Calculated properties

According to r2SCAN, Sn replacing As in cubic boron arsenide (F-43m) (net charge -1 e) has an on-site IFC of Sn (isotropic) of 19.1 eV/Å².

According to r2SCAN, Sn replacing Sb in B3 aluminum antimonide (net charge -1 e) has an on-site IFC of Sn (isotropic) of 9.6 eV/Å².